Task: estimate the hybrid DFT (HSE06) result for Sc_{Hf}–F_{O} in baddeleyite-type HfO₂ (charge +1, spin 1/2, on the O site with 3 Hf at a mean 2.08 Å, about C1 symmetry, nucleus: Hf with 7 O at 2.04 to 2.23 Å, 2.17 Å from the atom with the most spin).
Answer: ∫(ρ↑ − ρ↓) dV over the atom's Voronoi cell -0.013 electrons, local s-channel spin population (PAW-sphere projection) -0.001 electrons, net p-electron spin within the atom's projector augmented-wave sphere -0.001 electrons and integrated d spin density inside the atomic PAW sphere -0.013 electrons